We ran PBEsol on tetragonal LuYSc2O6 [P4/mmm, no. 123] (remark: doubtful: it includes the strain energy of another functional's geometry) and found that its enthalpy of formation is -3.2 eV per atom.
When cubic Cs2RbBiF6 [Fm-3m, no. 225] is calculated with PBE, the enthalpy of formation is -2.6 eV per atom.
We ran r²SCAN+D3(BJ) on tetragonal AlPS4 [P-42c, no. 112] and found that its enthalpy of formation is -0.8 eV per atom.
We ran PBE on monoclinic Pd4GeSi3 [P21/m, no. 11] and found that its enthalpy of formation is -0.5 eV per atom.
When hexagonal Ni2TeSe [P-6m2, no. 187] is calculated with PBEsol, the enthalpy of formation is -0.2 eV per atom.
We ran PBE on rhombohedral Fe2CoMn [R3m, no. 160] (remark: doubtful) and found that its enthalpy of formation is 0.1 eV per atom.
We ran PBEsol on Rh5B4 [P63/mmc] and found that its enthalpy of formation is -0.4 eV per atom.
We ran PBE+U on NaLiFeO2 [Cmc21] and found that its enthalpy of formation is -1.6 eV per atom.
We ran SevenNet-0 (machine-learned potential) on orthorhombic RuRhAl [Pmmm, no. 47] and found that its enthalpy of formation is 0.1 eV per atom.
When trigonal In4SbAs3 [P3m1, no. 156] is calculated with PET-OMat-S (machine-learned potential), the enthalpy of formation is -0.2 eV per atom.
When hexagonal VMnFe4 [P-6m2, no. 187] is calculated with MACE-MPA-0 (machine-learned potential), the enthalpy of formation is 0.0 eV per atom.
We ran PBE on tetragonal BaZn2Ga2 [P4/nmm, no. 129] and found that its enthalpy of formation is -0.3 eV per atom.